[DFT (PBEsol)] orthorhombic Ti₂NbVO₈ (No. 35): net magnetization = 0.16 μB/atom
[DFT (PBEsol)] tetragonal ordered CdS₀.₅Se₀.₅ (No. 115): crystallographic density Dx = 5.266 g cm⁻³, avg. NN distance rNN = 2.561 Å, lattice parameter along the a axis = 4.215 Å, unit cell dimension c = 5.961 Å, average nearest-neighbor distance at the 4-coordinate Cd site = 2.582 Å
[rVV10] aluminum (Al): density of states at the Fermi level = 0.396 states/eV per atom, average vF = 15.16 10⁵ m/s, Hill shear modulus = 33.84 GPa, VRH Young's modulus = 88.83 GPa, c11 = 115.4 GPa, c12 = 60.85 GPa [measured: shear modulus = 27 GPa (291 K), Young's modulus = 70 GPa (fcc), C11 = 106.43 GPa (fcc, single crystal, 300 K, adiabatic), C12 = 61.3 GPa (cubic, single crystal, 298 K)]
[DFT (PBE)] CsCl-type RhMg: crystallographic density Dx = 6.950 g cm⁻³, avg. NN distance rNN = 2.703 Å, lattice parameter along the a axis = 3.121 Å, average nearest-neighbor distance at the 8-coordinate Mg site = 2.703 Å [measured: a = 3.099 Å (CsCl type, 298 K)]
[r2SCAN meta-GGA] trigonal GaAl₂As₃ (No. 156), (0001)-plane biaxial strain: -1.2%: minimum optical phonon frequency ω_min at the Γ point (imaginary modes negative) = 63.58 cm⁻¹
[HSE06@PBE] rhombohedral Rb₂Sn₂O₃ (No. 166), (0001)-plane biaxial strain: +1%: calculated energy band gap = 1.93 eV
[r2SCAN meta-GGA] Mn3Sn (P63/mmc), spins ferromagnetic: net magnetization = 2.18 μB/atom
[r2SCAN meta-GGA] tetragonal ordered Ba₀.₅Ca₀.₅ZrO₃ (No. 123): bulk elastic modulus = 165 GPa
[DFT-LDA] tetragonal VWGe₂Si₂ (No. 123): DOS within ~0.2 eV of EF = 0.353 states/eV per atom
[rigid-ion Morse (force field)] Ruddlesden-Popper Sr2SnO4 (I4/mmm), -1.6% biaxial strain in the (110) plane: strain energy per atom = 5.391 meV/atom, mean biaxial stress (tension positive) = -3.691 GPa
[r2SCAN+rVV10] hexagonal ordered Mo₀.₅W₀.₅SSe (No. 187): conduction-band effective mass = 0.62 mₑ
[DFT (PBE)] molybdenum disulphide (MoS₂), free-standing 2D crystal, in-plane uniaxial ε = +1.5%, ⊥ shortest lattice translation: strain energy per atom = 2.306 meV/atom, uniaxial stress (tension positive) = 1.784 N/m